DFT results

Hg5S4Te [I-4m2, #119], Bi atom occupying a Te lattice site, 1/5 substitution
functional: HSE03
max. atomic spin moment ms: 0.248 μB

Cr2TaNbO8 [C222]
functional: DFT (PBE)
max. atomic spin moment ms: 2.783 μB
energy relative to the composition-weighted average of CrNbO4 and CrTaO4 in their I-4m2 forms: 0.504 meV atom⁻¹

CsKMnH6(110) slab [F-43m, #216], thickness t = 12.0 Å
functional: DFT (PBE)
max. atomic spin moment ms: 2.843 μB

WVS2Se2 [P3m1, #156]
functional: HSE06 hybrid DFT
max. atomic spin moment ms: 1.047 μB

rhombohedral BTO, neutral Ba vacancy, 35-site supercell
functional: DFT (PBE)
max. atomic spin moment ms: 0.107 μB

BaI2 [P-62m], Te substituting for I (11-fold site), 5.56% Te
functional: DFT (PBEsol)
remark: doubtful
max. atomic spin moment ms: 0.545 μB

CdZnTe2 [P3m1, #156], Bi atom occupying a Cd lattice site, 1/9 substitution
functional: HSEsol
max. atomic spin moment ms: 0.041 μB

BaSrMgTeO6 [F-43m, #216], N atom occupying an O lattice site, dopant: N, 16.7%
functional: DFT (PBEsol)
remark: doubtful
max. atomic spin moment ms: 0.526 μB

VNbO4 [I41md, #109]
functional: LAK
max. atomic spin moment ms: 1.740 μB

CrPCl [P3m1, #156]
functional: DFT-LDA
max. atomic spin moment ms: 2.153 μB

O3-type NaCrS2 [R-3m], (11-20) surface, 3.5 Å film
functional: r2SCAN+rVV10
max. atomic spin moment ms: 2.726 μB

hübnerite (manganese(II) tungstate)
functional: DFT (PBEsol)
max. atomic spin moment ms: 4.309 μB
experimental value: ordered moment 4.42 μB (for Mn)